Calculated properties

With r2SCAN+rVV10, we obtain for Al2SiO5 (No. 58) (spin-restricted) a computed band gap of 5.55 eV. In the lab, Al2SiO5 (andalusite, Pnnm) shows a band gap of 9.2 eV (300 K, normal-incidence specular reflectance). With DFT-HSE06, we obtain for RbAg2TaSe4 (Ama2) a computed band gap of 2.53 eV. With DD-r2SCANH with spin-orbit coupling, we obtain for SrHI (P4/nmm) a computed band gap of 4.95 eV. Calculations on CdZnGe2O6 (No. 15) with DFT-r2SCAN yield a computed band gap of 2.32 eV. With r2SCAN+D4, we obtain for Bi(TeO3)F (No. 14) a computed band gap of 3.17 eV. With DFT-r2SCAN, we obtain for NaSbO2 (No. 9) a computed band gap of 2.82 eV. Calculations on CsBr2Cl (Pmc21) with evGW0 yield a computed band gap of 4.91 eV. Calculations on ScSCl (No. 59) with DFT-r2SCAN yield a computed band gap of 2.43 eV. With DFT-HSE06, we obtain for AuI (No. 138) a computed band gap of 2.37 eV. With DFT-HSE06, we obtain for K4HgAs2 (R-3m) a computed band gap of 1.36 eV. With DFT-HSE06, we obtain for ScI3 (No. 194) a computed band gap of 2.41 eV. With DFT-r2SCAN, we obtain for Cs2SnO3 (No. 63) a computed band gap of 3.25 eV. With DFT-HSE06, we obtain for GaAlN2 (No. 31) a computed band gap of 4.04 eV. Calculations on NbSiO3(PO4) (No. 4) with DFT-r2SCAN yield a computed band gap of 4.25 eV. With DFT-HSE06, we obtain for HgNbO3 (I4122) a computed band gap of 3.94 eV. Calculations on HoIrGe2 (No. 71) with DFT-r2SCAN (remark: 4f levels left out) yield a computed band gap of 0.00 eV.